DFT results

FeTa3S6 (P6322) | r²SCAN (remark: the magnetic order is undecided) | largest local moment 3.20 μ_B | saturation magnetization 0.23 T | abs((N_↑ − N_↓)/(N_↑ + N_↓)) at E_F 13 % | energy of the lowest non-ferromagnetic order relative to the ferromagnetic state 3 meV per magnetic atom
BaFe2HgAs2 (P4mm) | r²SCAN | largest local moment 2.91 μ_B | saturation magnetization 0.00 T | abs((N_↑ − N_↓)/(N_↑ + N_↓)) at E_F 0.0 % | energy of the lowest non-ferromagnetic order relative to the ferromagnetic state -258 meV per magnetic atom